First-principles data

compound & system & method & smallest interatomic distance between non-bonded adsorbate F and surface Ru atoms [Å] & largest change in C–F bond distance upon adsorption [Å] \\
\hline
CF$_{4}$/Ru(0001), clean surface & coverage 0.99 per nm², intact & r2SCAN+rVV10 & 3.25 & -0.003 \\